Computed values

MACE-MPA-0 (machine-learned potential) predicts that Si3CGe2 in I-4m2, tetragonal (remark: doubtful: it relaxed to a cell whose proportions differ from the given one's by over 8%) has an average volume per atom of 17.1 A^3/atom. DFT-LDA gives NiAs-type CuSn a cell parameter a of 4.077 Å and a lattice parameter c of 4.936 Å. In experiments on it, a = 4.2, c = 5.1 Å (NiAs type (B8)). r²SCAN+D3(BJ) predicts that a 2D sheet of InS has a VBM depth below vacuum of 6.63 eV. DFT-LDA gives a 2D sheet of Ga3In3S3TeSe2 (remark: doubtful: it includes the strain energy of another functional's geometry) an E_f of -0.51 eV/atom. r²SCAN gives Al2Ru in I4/mmm, tetragonal an average volume per atom of 13.7 A^3/atom. GGA-PBEsol predicts that GaAl5N6 in P31m, trigonal has a cell parameter a of 5.409 Å, a lattice parameter c of 5.025 Å, a crystallographic density Dx of 3.764 g/cm^3, a mean nearest-neighbour distance of 1.895 Å and a mean separation ⟨d⟩ between aluminum and its 4 closest neighbors of 1.895 Å. GGA-PBEsol gives Sn2CdPb3Se6 in Cmmm, orthorhombic a crystallographic density Dx of 7.464 g/cm^3, a mean nearest-neighbour distance of 2.905 Å, a cell parameter a of 6.006 Å, a cell parameter along the b axis of 17.84 Å, a lattice parameter c of 6.002 Å and a mean separation ⟨d⟩ between selenium and its 6 closest neighbors of 2.994 Å. GGA-PBE gives a neutral Mo antisite on the Nb site in MoNbSSe3 in P3m1, trigonal (24-atom cell, from the pure elements) (remark: doubtful: it includes the strain energy of another functional's geometry) a defect formation energy of 0.48 eV.